DFT results

When AlB3N3P (space group P-6m2) is calculated with HSE03, the theoretical band gap is 1.1 eV.
We ran rigid-ion Morse (force field) on ordered Mg0.5Zn0.5O (space group R-3m) (uniaxial [0001] strain of +1.2%) and found that its volume is 9 Å³/atom.
We ran WC on a freestanding sheet of SnPbS2 (remark: doubtful) and found that its ionization potential is 4.8 eV.
When GaIn2ScO6 (space group R3) (+2% (0001) biaxial strain) is calculated with hybrid DFT (HSE06), the theoretical smallest direct gap is 3.630 eV.
When SrLiP (space group P-62m) is calculated with PET-OMat-S (machine-learned potential), the elastic constant C44 is 37.80 GPa.
When a freestanding sheet of AuSb (lattice parameters set to InSb values) is calculated with DFT (PBEsol), the theoretical band gap is 0.0 eV.
We ran DFT-LDA on Sc2S2Se (space group I-4m2) (at 1.5 GPa) and found that its volume is 22 Å³/atom.
We ran Stillinger-Weber (force field) on Hg2Cd2SeTe3 (space group Pmm2) (remark: without LO-TO splitting) and found that its highest zone-center phonon is 228 cm-1.